formula, space group, system, theory, remark, harmonic average of the effective mass of holes over crystal directions [m0]
Sc2GeO4, "R-3m, no. 166", -, PBEsol, -, 2.212
Sr2GeO4, "Fddd, no. 70", +0.8% uniaxial strain along [100], PBEsol, doubtful, 1.822